Simulation summary

Crystal, Space group, Case, Method, Remark, Result
Al₃Ga₅Se₇S, "P3m1, No. 156", 2 GPa, DFT-r2SCAN, -, hole mass (harmonic mean over directions) 0.479 m_e
Ce2HfO6, P-3m1, -, r2SCAN+rVV10, -, hole mass (harmonic mean over directions) 1.871 m_e
Nb₄NaK₃O₁₂, "Im3̄m, No. 229", under biaxial strain of -2.4% in the (111) plane, DFT-PBEsol, doubtful, hole mass (harmonic mean over directions) 1.470 m_e
N, "P1̄, No. 2", -, GAM, doubtful, hole mass (harmonic mean over directions) 5.148 m_e
SnZnAsP, "I2₁2₁2₁, No. 24", +3.6% axial strain in the [100] direction, GLLB-SC, -, hole mass (harmonic mean over directions) 0.106 m_e
Al₆Te₂Se₃S, "P3m1, No. 156", under biaxial strain of +1% in the (0001) plane, GLLB-SC, -, hole mass (harmonic mean over directions) 0.365 m_e
K2SI3Br3, Fmm2, +1.6% biaxial strain in the (001) plane, rMS-RPBEl, doubtful, hole mass (harmonic mean over directions) 0.899 m_e
CuAuRb₂Se₂, "C2/m, No. 12", -, SG4, -, hole mass (harmonic mean over directions) 0.393 m_e; shear modulus (Hill average) 6.67 GPa; Young's modulus (Hill average) 17.41 GPa; Poisson's ratio (Hill average) 0.305; longitudinal speed of sound in a polycrystal 2.231 km/s